Calculations on Rb2MnU3O11 (R-3c) with r2SCAN+U yield a phonon cutoff frequency of 813 cm^-1, an average phonon frequency ⟨ω⟩ of 291 cm^-1, a TD derived from the average phonon frequency of 559 K, a widest gap in the phonon density of states of 74 cm^-1, a vibrational zero-point energy of 54.2 meV per atom and a specific heat capacity at constant volume cV (T = 298 K) of 0.313 J/g·K.
Calculations on the calcium zirconium oxide Ca6ZrO8 (Fm-3m) with r2SCAN meta-GGA yield a phonon cutoff frequency of 611 cm^-1, an average phonon frequency ⟨ω⟩ of 310 cm^-1, a TD derived from the average phonon frequency of 595 K, a widest gap in the phonon density of states of 12 cm^-1, a vibrational zero-point energy of 57.6 meV per atom and a specific heat capacity at constant volume cV (T = 298 K) of 0.668 J/g·K.
Calculations on NH4Be2BO3F2 (R3) with r2SCAN+rVV10 yield a phonon cutoff frequency of 3562 cm^-1, a highest LO phonon frequency at Γ of 3562 cm^-1, an average phonon frequency ⟨ω⟩ of 944 cm^-1, a TD derived from the average phonon frequency of 1811 K, a widest gap in the phonon density of states of 1526 cm^-1 and a vibrational zero-point energy of 175.5 meV per atom.
Calculations on NbCu3Te2Se2 (Cmm2) with r2SCAN+rVV10 yield a phonon cutoff frequency of 314 cm^-1, a highest LO phonon frequency at Γ of 312 cm^-1, an average phonon frequency ⟨ω⟩ of 150 cm^-1, a TD derived from the average phonon frequency of 288 K, a widest gap in the phonon density of states of 57 cm^-1 and a vibrational zero-point energy of 27.9 meV per atom.
Calculations on ZnSiAsP (I2_12_12_1) with r2SCAN meta-GGA yield a phonon cutoff frequency of 480 cm^-1, a highest LO phonon frequency at Γ of 480 cm^-1, an average phonon frequency ⟨ω⟩ of 251 cm^-1, a TD derived from the average phonon frequency of 481 K, a widest gap in the phonon density of states of 52 cm^-1 and a vibrational zero-point energy of 46.6 meV per atom.
With r2SCAN+U, we obtain for BaCrP2O8 (C2/m) (remark: may be too low, without LO-TO splitting) a phonon cutoff frequency of 1157 cm^-1.
Calculations on L10 NiCu (P4/mmm) with r2SCAN meta-GGA yield a phonon cutoff frequency of 293 cm^-1, an average phonon frequency ⟨ω⟩ of 193 cm^-1, a TD derived from the average phonon frequency of 370 K, a widest gap in the phonon density of states of 0 cm^-1, a vibrational zero-point energy of 35.9 meV per atom and a specific heat capacity at constant volume cV (T = 298 K) of 0.378 J/g·K.
Calculations on Zr3Pt4Sb4 (I-42m) with r2SCAN meta-GGA yield a phonon cutoff frequency of 232 cm^-1, an average phonon frequency ⟨ω⟩ of 145 cm^-1, a TD derived from the average phonon frequency of 277 K, a widest gap in the phonon density of states of 13 cm^-1, a vibrational zero-point energy of 26.9 meV per atom and a specific heat capacity at constant volume cV (T = 298 K) of 0.170 J/g·K.
Calculations on Ba2In2O5 (Pmm2) with r2SCAN meta-GGA yield a phonon cutoff frequency of 719 cm^-1, a highest LO phonon frequency at Γ of 713 cm^-1, an average phonon frequency ⟨ω⟩ of 248 cm^-1, a TD derived from the average phonon frequency of 475 K, a widest gap in the phonon density of states of 35 cm^-1 and a vibrational zero-point energy of 46.1 meV per atom.
Calculations on the barium nickel oxide Ba4NiO6 (R-3c) with r2SCAN+U yield a phonon cutoff frequency of 507 cm^-1, a highest LO phonon frequency at Γ of 505 cm^-1, an average phonon frequency ⟨ω⟩ of 251 cm^-1, a TD derived from the average phonon frequency of 481 K, a widest gap in the phonon density of states of 10 cm^-1 and a vibrational zero-point energy of 46.7 meV per atom.
Calculations on La3Ga5ZrO14 (P321) with r2SCAN meta-GGA yield a phonon cutoff frequency of 753 cm^-1, an average phonon frequency ⟨ω⟩ of 342 cm^-1, a TD derived from the average phonon frequency of 657 K, a widest gap in the phonon density of states of 17 cm^-1, a vibrational zero-point energy of 63.7 meV per atom and a specific heat capacity at constant volume cV (T = 298 K) of 0.411 J/g·K.
Calculations on fergusonite TaGdO4 (C2/c) with r2SCAN meta-GGA yield a phonon cutoff frequency of 830 cm^-1, a highest LO phonon frequency at Γ of 825 cm^-1, an average phonon frequency ⟨ω⟩ of 354 cm^-1, a TD derived from the average phonon frequency of 680 K, a widest gap in the phonon density of states of 0 cm^-1 and a vibrational zero-point energy of 65.9 meV per atom.
With r2SCAN+U, we obtain for FeCu4La4BaO13 (P4/m) (remark: may be too low, without LO-TO splitting) a phonon cutoff frequency of 711 cm^-1.
Calculations on CoFeO5P (Pnma) with r2SCAN+U yield a phonon cutoff frequency of 1175 cm^-1, a highest LO phonon frequency at Γ of 1175 cm^-1, an average phonon frequency ⟨ω⟩ of 448 cm^-1, a TD derived from the average phonon frequency of 860 K, a widest gap in the phonon density of states of 304 cm^-1 and a vibrational zero-point energy of 83.4 meV per atom.
With r2SCAN meta-GGA, we obtain for CaCTeO5 (Pbca) a phonon cutoff frequency of 1559 cm^-1, an average phonon frequency ⟨ω⟩ of 469 cm^-1, a TD derived from the average phonon frequency of 899 K, a widest gap in the phonon density of states of 273 cm^-1, a vibrational zero-point energy of 87.2 meV per atom and a specific heat capacity at constant volume cV (T = 298 K) of 0.527 J/g·K.
Calculations on Ga2Ba4Te2S5 (P4/mbm) with r2SCAN+rVV10 yield a phonon cutoff frequency of 378 cm^-1, a highest LO phonon frequency at Γ of 378 cm^-1, an average phonon frequency ⟨ω⟩ of 149 cm^-1, a TD derived from the average phonon frequency of 286 K, a widest gap in the phonon density of states of 96 cm^-1 and a vibrational zero-point energy of 27.7 meV per atom.